Task: estimate the PET-MAD-S 1.6 (machine-learned potential) result for the Sc2FeAl4Ge2(0 0 1) surface (space group I4/mmm, tetragonal) (film 9.4 angstroms in thickness).
Answer: surface energy 1.00 J/m²